First-principles data

H4P2O7(aq) ⇌ H⁺(aq) + H3P2O7⁻(aq), ligand, in any protonation state: pyrophosphate; ωB97M-V/C-PCM//B3LYP-D4 with no outer waters and a literature proton hydration energy (remark: the same calculation in ωB97M-V/SMD missed its lab check); dissociation constant (pKa, 25 °C): -1.5
solution-phase equilibrium [MoO2(C4H4O6)(OH)(H2O)]⁻ ⇄ [MoO2(C4H3O6)(OH)(H2O)]²⁻ + H⁺ (solvent: water), ligand, in any protonation state: L-tartrate; DLPNO-CCSD(T)/CBS//B3LYP-D4 plus ωB97M-V/SMD solvation with no outer waters and a literature proton hydration energy (remark: the same calculation in ωB97M-V/SMD missed its lab check; the method's mean absolute error on like measurements is 4.4 log units); dissociation constant (pKa, 25 °C): 4.4
[Ru(C6H5O2)(H2O)4]2+ = [Ru(C6H4O2)(H2O)4]+ + H+ (aqueous), ligand, in any protonation state: catecholate; ωB97M-V/SMD//B3LYP-D4 with no outer waters and a literature proton hydration energy (remark: this method missed its lab check; the method's mean absolute error on like measurements is 4.1 log units); dissociation constant (pKa, 25 °C): -4.0; standard reaction Gibbs energy at 25 °C: -22.7 kJ mol⁻¹
acid dissociation [Co(C2H7O7P2)(H2O)4]⁺ ⇌ [Co(C2H6O7P2)(H2O)4] + H⁺ in water, ligand, in any protonation state: 1-hydroxyethane-1,1-diphosphonate; r2SCAN-D4/SMD//B3LYP-D4 with 12 explicit outer waters (remark: the same calculation in ωB97M-V/SMD missed its lab check; the method's mean absolute error on like measurements is 2.6 log units); dissociation constant (pKa, 25 °C): -1.8
loss of H⁺ and H2O from [Cu(C2H3O2)(H2O)5]⁺ to give [Cu(C2H3O2)(OH)(H2O)3] in water, ligand, in any protonation state: acetate; ωB97M-V/SMD//B3LYP-D4 with 12 explicit outer waters (remark: this method missed its lab check; the method's mean absolute error on like measurements is 1.6 log units); dissociation constant (pKa, 25 °C): 7.2; standard reaction Gibbs energy at 25 °C: 41.1 kJ mol⁻¹
C2H6O2(aq) ⇌ H⁺(aq) + C2H5O2⁻(aq), ligand, in any protonation state: ethylene glycol; ωB97M-V/SMD//B3LYP-D4 with 12 explicit outer waters plus a DLPNO-CCSD(T) correction found without them (remark: the method's mean absolute error on like measurements is 1.0 log units); dissociation constant (pKa, 25 °C): 14.0
acid dissociation [CoCl3(H2O)3] ⇌ [CoCl3(OH)(H2O)2]⁻ + H⁺ in water; ωB97M-V/C-PCM//B3LYP-D4 with no outer waters and a literature proton hydration energy (remark: the same calculation in ωB97M-V/SMD missed its lab check; a closed shell was kept, though an open one is lower); dissociation constant (pKa, 25 °C): 3.6
the aqueous equilibrium [Ni(NH3)(H2O)5]²⁺ ⇌ [Ni(NH3)(OH)(H2O)4]⁺ + H⁺; r2SCAN-D4/SMD//B3LYP-D4 with 12 explicit outer waters (remark: the same calculation in ωB97M-V/SMD missed its lab check; the method's mean absolute error on like measurements is 2.6 log units); dissociation constant (pKa, 25 °C): 4.9
solution-phase equilibrium [WOF4(OH)]⁻ ⇄ [WO2F4]²⁻ + H⁺ (solvent: water); ωB97M-V/SMD//B3LYP-D4 with no outer waters and a literature proton hydration energy (remark: this method missed its lab check; the method's mean absolute error on like measurements is 4.1 log units); dissociation constant (pKa, 25 °C): 1.2; standard reaction Gibbs energy at 25 °C: 7.1 kJ mol⁻¹
acid dissociation [In(C2O4)(H2O)4]⁺ ⇌ [In(C2O4)(OH)(H2O)3] + H⁺ in water, ligand, in any protonation state: oxalate; ωB97M-V/SMD//B3LYP-D4 with no outer waters and a literature proton hydration energy (remark: this method missed its lab check; the method's mean absolute error on like measurements is 4.1 log units); dissociation constant (pKa, 25 °C): -0.5; standard reaction Gibbs energy at 25 °C: -3.0 kJ mol⁻¹